Within SCAN, Ba2Ag4CuGe3 (P-4m2) (remark: doubtful) is found to have a density of states N(E) averaged over approximately EF ± 0.2 eV of 0.398 states/eV per atom.
Within r2SCAN, PdTe2 (P-3m1) (+3% biaxial strain in the (10-10) plane) is found to have a lattice parameter c of 5.419 Å, a mass density of 7.663 g/cm³, an avg. NN distance rNN of 2.710 Å, a shortest bond length from Pd to its first coordination sphere of 2.710 Å, a maximum distance from Pd to its first-shell neighbors of 2.737 Å and an ε⊥ (normal to the (10-10) plane) of -1.902 %. Experiment gives unstrained PdTe2 (CdI2 type, P-3m1) a density of 8.29 g/cm³ (polycrystal). Experiment gives unstrained PdTe2 (merenskyite, P-3m1) a = 4.037, c = 5.132 Å.
ScFeC2 (Amm2) was studied in HSE03, where its density of states N(E) averaged over approximately EF ± 0.2 eV equals 0.365 states/eV per atom, its spin polarisation near the Fermi level equals -56.87 % and its highest spin moment of any atom equals 2.195 μ_B.
Pd3AgSn2Sb6 (R-3) was studied in r2SCAN, where its mass density equals 8.082 g/cm³, its avg. NN distance rNN equals 2.699 Å, its lattice parameter a equals 9.350 Å, its lattice parameter c equals 11.36 Å and its average distance from the Ag site to its 6 nearest neighbors equals 2.810 Å.
Within r2SCAN+D3(BJ), ordered In0.6Ga0.4As0.6Sb0.4 (I-4m2) is found to have a calculated E_gap of 0.00 eV.
Mg3PdAu5Zn3 (Imm2) was studied in r2SCAN, where its maximum distance from Pd to its first-shell neighbors equals 2.749 Å.
Ge2H6O2Te (Cmcm) was studied in r2SCAN+D3(BJ), where its electron effective mass m* equals 0.47 m_0.
Within PBEsol, PbHg2SSe2 (Cmc21) (remark: doubtful) is found to have an electron effective mass m* of 0.85 m_0.
WMoCo (P3m1) was studied in MACE-MPA-0 (machine-learned potential), where its formation enthalpy equals 0.32 eV/atom.
ordered Mg1.5Zn0.5GaPN4 (P1) was studied in HSE06, where its volume equals 10.9 Å³/atom.
Within PBEsol, Cu4P3S4 (P-1) (-0.8% biaxial strain in the (001) plane) is found to have a volume of 17.5 Å³/atom.
Within LDA, SrAu2Ga2 (Fddd) is found to have a density of states N(E) averaged over approximately EF ± 0.2 eV of 0.484 states/eV per atom.
Zr4WMn5 (P4/mmm) was studied in PET-OMat-S (machine-learned potential), where its formation enthalpy equals -0.07 eV/atom.
MgCd3Zn2S6 (Cm) was studied in optB88-vdW (remark: doubtful: it includes the strain energy of another functional's geometry), where its formation enthalpy equals -0.99 eV/atom.
Within PBEsol, GeIrF6 (R-3) (remark: doubtful: this method may have relaxed the cell to another structure than the given one) is found to have a density of states N(E) averaged over approximately EF ± 0.4 eV of 0.614 states/eV per atom.
Ag2Sb2MnTe6 (C2/m) was studied in MACE-MPA-0 (machine-learned potential), where its compression modulus equals 33 GPa.